Computed values

With PBEsol, we obtain for neutral V_Ga (site 2 of 2) in trigonal GaAlN₂ (P3m1, No. 156) (vs. pure elements, 32 atoms/cell) (remark: doubtful: it includes the strain energy of another functional's geometry) an energy of formation of 7.35 eV.

Calculations on neutral Moᵢ in trigonal TaMoSe₃Te (P3m1, No. 156) (24-site supercell) with rev-vdW-DF2 yield a greatest distance moved by any host atom of 3.171 Å.

Calculations on a (101)-oriented surface of tetragonal CoNiSi₄ (P4/mmm, No. 123) (6.2 Å thick film) with LDA (remark: doubtful: it includes the strain energy of another functional's geometry) yield a γ_surf of 1.57 J m⁻².

With r2SCAN, we obtain for P_O in infinite-layer SrFeO₂ (P4/mmm, No. 123) (P doping level: 25%) an electronic density of states near the Fermi level (within about 0.4 eV) of 0.249 states/eV per atom, a spin polarisation of the electronic states near the Fermi level of 35.65 %, a cell spin magnetic moment of 6.993 μB and a highest spin magnetic moment among all atomic sites of 3.134 μB.

With HSE06@PBE, we obtain for a 2D sheet of orthorhombic AuHO₂ (Pmn2₁, No. 31) (2L) an ionization energy of 7.76 eV.

Calculations on a 2D sheet of Sn₂S₃Se with PBEsol yield an ionization energy of 6.16 eV.

Calculations on a 2D sheet of WMoS₄ with PBEsol yield an ionization energy of 5.88 eV.

With PBE, we obtain for Pb_In in trigonal CuInSSe (P3m1, No. 156) (1 of 9 replaced) an electronic density of states near the Fermi level (within about 0.4 eV) of 0.185 states/eV per atom.

With r2SCAN, we obtain for a (0001)-oriented surface of trigonal AuAg₂ (P-3m1, No. 164) (21.7 Å thick film) (remark: doubtful: it includes the strain energy of another functional's geometry) a γ_surf of 1.00 J m⁻².

With PBE, we obtain for Pd_Ir in cubic iridium monosilicide (P2₁3, No. 198) (1 of 16 replaced) (remark: doubtful: it includes the strain energy of another functional's geometry) a substitution energy E_sub of 0.07 eV.

With PBEsol, we obtain for a (110)-oriented surface of zinc-blende gallium phosphide (F-43m, No. 216) (5.8 Å thick film) an electron affinity χ of 5.07 eV. When it is measured, the electron affinity is 3.45 eV (single crystal, (110) face, cleaved surface, approximate preliminary value, photoemission).

With r2SCAN, we obtain for trigonal Pt₃Se₄Te₂ (P3m1, No. 156) an electronic density of states near the Fermi level (within about 0.2 eV) of 0.294 states/eV per atom.